Calculated properties

A surface Ru atom (bonded to 9 Ru, and to O of the adsorbate; level with the adsorbate-free surface's top heavy atom) beside reacted AlMe2(OiPr) (split into C4H10AlO (on Ru) and CH3 (on Ru)) on bare Ru(0001) surface (coverage = 0.99/nm2) was studied in r2SCAN ΔSCF on r2SCAN+rVV10 geometries (remark: its lab check passed, but had no case like this; other products may be lower), where its core-level Ru 3d5/2 binding energy (from the Fermi level, calibrated to one measured line) equals 279.93 eV, its core-level Ru 3d5/2 binding-energy shift (relative to the substrate's own line) equals -0.07 eV, its initial-state part of the Ru 3d5/2 shift (relative to the substrate's own line) equals -0.02 eV and its final-state (screening) part of the Ru 3d5/2 shift (relative to the substrate's own line) equals -0.05 eV.